DFT results

We ran DFT (PBEsol) on a periodic stack of TiO₂ and GeO₂ (001) layers sharing one rutile lattice (2 and 1 cation planes in turn, stress-free) (remark: not checked against measurements) and found that its excess energy over the rutile end members, 0.667 TiO₂ + 0.333 GeO₂ is 69.9 meV per formula unit.